[DFT-r2SCAN] tetragonal Nb₂OsPtSn₂ (space group I4̄2d, no. 122), osmium-189 Mössbauer spectra: Os isomer shift relative to a ¹⁸⁹Ir source = -0.73 mm/s
[DFT-r2SCAN] monoclinic NaCd₂OsO₆ (space group P2₁/c, no. 14), osmium-189 Mössbauer spectra: Os isomer shift relative to a ¹⁸⁹Ir source = -1.90 mm/s
[DFT-r2SCAN] Gd6OsO12 (space group R-3), 189Os Mössbauer spectrum: Os isomer shift relative to a ¹⁸⁹Ir source = -0.91 mm/s
[DFT-r2SCAN] orthorhombic YThOsGa (space group Amm2, no. 38), osmium-189 Mössbauer spectra: Os isomer shift relative to a ¹⁸⁹Ir source = -1.57 mm/s
[DFT-r2SCAN] trigonal BiAlOsO₆ (space group P312, no. 149), osmium-189 Mössbauer spectra: Os isomer shift relative to a ¹⁸⁹Ir source = -0.87 mm/s
[DFT-r2SCAN] skutterudite SrOs₄Sb₁₂, osmium-189 Mössbauer spectra: Os isomer shift relative to a ¹⁸⁹Ir source = 0.78 mm/s
[r2SCAN+rVV10] Rb2OsBr5Cl (space group I4mm), 189Os Mössbauer spectrum: Os isomer shift relative to a ¹⁸⁹Ir source = 1.00 mm/s
[DFT-r2SCAN] monoclinic Li₄TiOsO₆ (space group C2, no. 5), osmium-189 Mössbauer spectra: Os isomer shift relative to a ¹⁸⁹Ir source = 0.55 mm/s